Calculated properties

PBEsol ΔSCF on r2SCAN+rVV10 geometries run on amorphous SiO2 with 4.1 OH per nm², C atom (in C6H18N3Ta; bonded to 3 H and N; one of 6 alike) of the adsorbed product of the step O-H* + O-Ta(NMe2)4* → (O)2Ta(NMe2)3* + HNMe2 (earlier: Ta(NMe2)5 binds at O-H and loses NMe2 as HNMe2), coverage 0.69 per nm² (remark: not checked against measurements; one small patch, and a learned potential made the glass; the surface is metastable, as it has a lower form; the product may have lower forms) finished: C 1s core-level shift vs. C bonded to 3 H and N in gas-phase Ta(NMe2)5 = 0.20 eV